When VTiO3 (space group R3c) is calculated with HSE06 (remark: not the ground state; doubtful: it includes the strain energy of another functional's geometry), the V2O3–Ti2O3 mixing energy (R-3c endmembers as reference) is -59.85 meV atom⁻¹.